Calculated properties

Ge(001) with an overlayer of Al2O3, Ge dangling bond (backed by three Ge) with added F (charge 0; 0.1 Å into the amorphous Al2O3 from the interface; nearest its centre are F at 1.0 Å, Ge at 1.0 Å and O at 2.0 Å) in a stack; PBEsol on HSE06 geometries (remark: atoms' shifts narrowly missed their lab check; one small model of the interface; includes a wider rearrangement of the stack); defect-induced initial-state ΔEB(Ge 2p) for one atom at a distance of 4.1 Å from the defect center: 0.05 eV; defect-induced initial-state ΔEB(O 1s) for one atom at a distance of 4.2 Å from the defect center: -0.05 eV; defect-induced initial-state ΔEB(Ge 2p) for one atom at a distance of 4.2 Å from the defect center: -0.16 eV; initial-state O 1s core-level shift (CLS) in binding energy due to the defect for a single atom at 4.4 Å from its centre (lower in value of 2 inequivalent sites there): -0.41 eV; initial-state O 1s core-level shift (CLS) in binding energy due to the defect for a single atom at 4.4 Å from its centre (higher in value of 2 inequivalent sites there): 0.01 eV; defect-induced initial-state ΔEB(Ge 2p) for one atom at a distance of 4.4 Å from the defect center: 0.09 eV